First-principles data

| formula | space group | case | functional | magnetization M [μB per atom] |
|---|---|---|---|---|
| Zr3Mn8Zn | Cm | - | DFT (PBE) | 0.00 |
| Mn2NbVO7 | Ima2 | - | DFT (r2SCAN) | 0.00 |
| PbCr2Nb2O9 | Cmc2_1 | - | PBE+U | 0.43 |
| MnNiCl2I2 | Cm | +2.4% uniaxial strain along [001] | DFT (LDA) | 1.13 |